1. amorphous InGaZnO4, In atom (bonded to 5 O; 3.41 Å from the defect) at an O vacancy holding one H (charge +1; as H on metal; the missing O was bonded to 2 Ga and 1 Zn; nearest metals Zn at 2.2 Å, Ga at 2.2 Å, Ga at 2.4 Å, Zn at 2.8 Å and Ga at 3.2 Å): HSE06 on r2SCAN geometries (remark: such values missed their lab check, which had only other elements; a learned potential made the glass) ¹¹⁵In nuclear quadrupole coupling constant (C_Q) 163 MHz